First-principles data

Pb4 S4 Se1 Sr1 [Imm2, No. 44]
functional: r2SCAN+rVV10+SOC
energy relative to the composition-weighted average of SrPb$_{4}$Se$_{5}$ and SrPb$_{4}$S$_{5}$ in their Immm forms: -1.386 meV/atom